Calculated properties

- pseudomorphic Zn on Cu(100): r2SCAN+rVV10 biaxial misfit strain (positive if stretched) (against fcc (100) at the same volume per atom) -7.4 %
- pseudomorphic Pd film on Zr(0001): r2SCAN+rVV10 biaxial misfit strain (positive if stretched) (against its own fcc (111)) 17.5 %
- pseudomorphic Re film on the bare TaC(100) surface: r2SCAN+rVV10 biaxial misfit strain (positive if stretched) (against bcc (100) at the same volume per atom) 2.3 %
- pseudomorphic Zr film on the bare TiN(100) surface: r2SCAN+rVV10 biaxial misfit strain (positive if stretched) (against fcc (100) at the same volume per atom) -6.8 %
- pseudomorphic Rh on Au(110): r2SCAN+rVV10 biaxial misfit strain (positive if stretched) (against its own fcc (110)) 8.2 %
- pseudomorphic Co on monolayer h-BN: r2SCAN+rVV10 biaxial misfit strain (positive if stretched) (against its own hcp (0001)) 1.4 %
- pseudomorphic Fe on V(110): r2SCAN+rVV10 biaxial misfit strain (positive if stretched) (against its own bcc (110)) 4.2 %
- pseudomorphic Ru film on Pd(110): r2SCAN+rVV10 biaxial misfit strain (positive if stretched) (against fcc (110) at the same volume per atom) 3.2 %
- pseudomorphic Pd film on Mo(100): r2SCAN+rVV10 biaxial misfit strain (positive if stretched) (against its own fcc (100)) 14.3 %, biaxial misfit strain (positive if stretched) (against bcc (100) at the same volume per atom) 1.8 %
- pseudomorphic Cu on fcc Co(100): r2SCAN+rVV10 biaxial misfit strain (positive if stretched) (against its own fcc (100)) -1.6 %
- pseudomorphic Zn film on Ir(111): r2SCAN+rVV10 biaxial misfit strain (positive if stretched) (against its own hcp (0001)) 4.5 %, biaxial misfit strain (positive if stretched) (against fcc (111) at the same volume per atom) -0.3 %
- epitaxial Ru film lattice-matched in plane to fcc Co(110): r2SCAN+rVV10 biaxial misfit strain (positive if stretched) (against fcc (110) at the same volume per atom) -7.1 %
- pseudomorphic Pd film on Au(111): r2SCAN+rVV10 biaxial misfit strain (positive if stretched) (against its own fcc (111)) 5.4 %
- pseudomorphic Al on Pt(110): r2SCAN+rVV10 biaxial misfit strain (positive if stretched) (against its own fcc (110)) -1.6 %
- pseudomorphic Ti film on Ag(111): r2SCAN+rVV10 biaxial misfit strain (positive if stretched) (against its own hcp (0001)) -1.5 %
- pseudomorphic Cu film on Al(111): r2SCAN+rVV10 biaxial misfit strain (positive if stretched) (against its own fcc (111)) 12.0 %
- pseudomorphic Al film on Mg(0001): r2SCAN+rVV10 biaxial misfit strain (positive if stretched) (against its own fcc (111)) 12.6 %
- pseudomorphic Co on Ti(0001): r2SCAN+rVV10 biaxial misfit strain (positive if stretched) (against its own hcp (0001)) 18.8 %
- pseudomorphic Pt film on the bare ZrN(100) surface: r2SCAN+rVV10 biaxial misfit strain (positive if stretched) (against its own fcc (100)) 16.6 %, biaxial misfit strain (positive if stretched) (against bcc (100) at the same volume per atom) 3.9 %
- pseudomorphic Pt on bare cubic TaN(100): r2SCAN+rVV10 biaxial misfit strain (positive if stretched) (against its own fcc (100)) 11.8 %, biaxial misfit strain (positive if stretched) (against bcc (100) at the same volume per atom) -0.4 %
- platinum film strained to the in-plane lattice constant of monolayer WSe₂: r2SCAN+rVV10 biaxial misfit strain (positive if stretched) (against its own fcc (111)) 18.9 %
- pseudomorphic Au film on Ti(0001): r2SCAN+rVV10 biaxial misfit strain (positive if stretched) (against its own fcc (111)) 1.0 %
- pseudomorphic Zn on monolayer WSe2: r2SCAN+rVV10 biaxial misfit strain (positive if stretched) (against its own hcp (0001)) 27.2 %, biaxial misfit strain (positive if stretched) (against fcc (111) at the same volume per atom) 21.3 %
- pseudomorphic Al on monolayer WSe2: r2SCAN+rVV10 biaxial misfit strain (positive if stretched) (against its own fcc (111)) 17.0 %